[rev-vdW-DF2] Cu(111) with adsorbed Cu(C2H5): shortest adsorbate-surface Cu-Cu bond length = 2.40 Å, adsorbate Cu–C bond length = 1.94 Å, longest C-H bond length in the adsorbate = 1.11 Å, C–C bond distance in the adsorbate = 1.52 Å